Calculated properties

formula	system	theory	remark	result
gaseous SiMe(OH)3	name: trihydroxy(methyl)silane	ωB97M-V//ωB97X-D3(BJ)	-	O 2p contribution to the orbital from which the electron is removed in vertical ionisation 55 %; C 2p contribution to the orbital from which the electron is removed in vertical ionisation 34 %; r_rms (ionized orbital, vertical ionization) 1.8 Å
gaseous ZnMe(OiPr)	name: isopropoxo(methyl)zinc	ωB97M-V//ωB97X-D3(BJ)	-	O 2p contribution to the orbital from which the electron is removed in vertical ionisation 75 %; C 2p contribution to the orbital from which the electron is removed in vertical ionisation 16 %; r_rms (ionized orbital, vertical ionization) 1.4 Å
gaseous SiH3OO	name: silylperoxyl radical	ωB97M-V//ωB97X-D3(BJ)	-	O 2p contribution to the orbital from which the electron is removed in vertical ionisation 95 %; r_rms (ionized orbital, vertical ionization) 1.2 Å
gaseous HOF	name: hypofluorous acid	ωB97M-V//ωB97X-D3(BJ)	-	O 2p contribution to the orbital from which the electron is removed in vertical ionisation 73 %; F 2p contribution to the orbital from which the electron is removed in vertical ionisation 26 %; r_rms (ionized orbital, vertical ionization) 1.0 Å
gaseous HCOOMe	name: methyl formate	ωB97M-V//ωB97X-D3(BJ)	-	O 2p contribution to the orbital from which the electron is removed in vertical ionisation 87 %; H 1s contribution to the orbital from which the electron is removed in vertical ionisation 9 %; r_rms (ionized orbital, vertical ionization) 1.2 Å
gaseous B(OH)3	name: trihydroxyborane	ωB97M-V//ωB97X-D3(BJ)	-	O 2p contribution to the orbital from which the electron is removed in vertical ionisation 99 %; r_rms (ionized orbital, vertical ionization) 1.5 Å
gaseous Ge(OAc)2	name: bis(acetato)germanium	ωB97M-V//ωB97X-D3(BJ)	-	O 2p contribution to the orbital from which the electron is removed in vertical ionisation 38 %; Ge 4s contribution to the orbital from which the electron is removed in vertical ionisation 28 %; Ge 4p contribution to the orbital from which the electron is removed in vertical ionisation 24 %; C 2p contribution to the orbital from which the electron is removed in vertical ionisation 6 %; r_rms (ionized orbital, vertical ionization) 2.0 Å
gaseous Sn(OH)(dmap)	name: (1-dimethylamino-2-propoxo)(hydroxo)tin	ωB97M-V//ωB97X-D3(BJ)	-	O 2p contribution to the orbital from which the electron is removed in vertical ionisation 34 %; Sn 5s contribution to the orbital from which the electron is removed in vertical ionisation 28 %; Sn 5p contribution to the orbital from which the electron is removed in vertical ionisation 25 %; C 2p contribution to the orbital from which the electron is removed in vertical ionisation 5 %; r_rms (ionized orbital, vertical ionization) 2.0 Å
gaseous MgH(OMe)	name: hydrido(methoxo)magnesium	ωB97M-V//ωB97X-D3(BJ)	-	O 2p contribution to the orbital from which the electron is removed in vertical ionisation 76 %; H 1s contribution to the orbital from which the electron is removed in vertical ionisation 15 %; C 2p contribution to the orbital from which the electron is removed in vertical ionisation 6 %; r_rms (ionized orbital, vertical ionization) 1.3 Å
gaseous CuF(dmap)	name: (1-dimethylamino-2-propoxo)fluorocopper	ωB97M-V//ωB97X-D3(BJ)	-	O 2p contribution to the orbital from which the electron is removed in vertical ionisation 71 %; Cu 3d contribution to the orbital from which the electron is removed in vertical ionisation 10 %; H 1s contribution to the orbital from which the electron is removed in vertical ionisation 9 %; C 2p contribution to the orbital from which the electron is removed in vertical ionisation 5 %; r_rms (ionized orbital, vertical ionization) 1.4 Å
gaseous Si(OH)(OMe)3	name: hydroxytrimethoxysilane	ωB97M-V//ωB97X-D3(BJ)	-	O 2p contribution to the orbital from which the electron is removed in vertical ionisation 77 %; H 1s contribution to the orbital from which the electron is removed in vertical ionisation 14 %; C 2p contribution to the orbital from which the electron is removed in vertical ionisation 7 %; r_rms (ionized orbital, vertical ionization) 2.0 Å
gaseous CuO	name: copper monoxide	ωB97M-V//ωB97X-D3(BJ)	-	O 2p contribution to the orbital from which the electron is removed in vertical ionisation 84 %; Cu 3d contribution to the orbital from which the electron is removed in vertical ionisation 13 %; r_rms (ionized orbital, vertical ionization) 1.1 Å
gaseous SOF2	name: thionyl fluoride	ωB97M-V//ωB97X-D3(BJ)	-	O 2p contribution to the orbital from which the electron is removed in vertical ionisation 53 %; F 2p contribution to the orbital from which the electron is removed in vertical ionisation 17 %; S 3s contribution to the orbital from which the electron is removed in vertical ionisation 14 %; S 3p contribution to the orbital from which the electron is removed in vertical ionisation 12 %; fraction of the vertically ionized orbital outside the occupied free-atom shells 4 %; r_rms (ionized orbital, vertical ionization) 1.4 Å
gaseous NiO(OH)	name: hydroxooxonickel	ωB97M-V//ωB97X-D3(BJ)	spin-contaminated	O 2p contribution to the orbital from which the electron is removed in vertical ionisation 77 %; Ni 3d contribution to the orbital from which the electron is removed in vertical ionisation 22 %; r_rms (ionized orbital, vertical ionization) 1.2 Å
gaseous Bi(OH)3	name: trihydroxobismuth	ωB97M-V//ωB97X-D3(BJ)	-	O 2p contribution to the orbital from which the electron is removed in vertical ionisation 74 %; Bi 6p contribution to the orbital from which the electron is removed in vertical ionisation 12 %; Bi 6s contribution to the orbital from which the electron is removed in vertical ionisation 11 %; r_rms (ionized orbital, vertical ionization) 2.0 Å
gaseous BiOF	name: fluorooxobismuth	ωB97M-V//ωB97X-D3(BJ)	-	O 2p contribution to the orbital from which the electron is removed in vertical ionisation 88 %; Bi 6p contribution to the orbital from which the electron is removed in vertical ionisation 4 %; F 2p contribution to the orbital from which the electron is removed in vertical ionisation 4 %; r_rms (ionized orbital, vertical ionization) 1.2 Å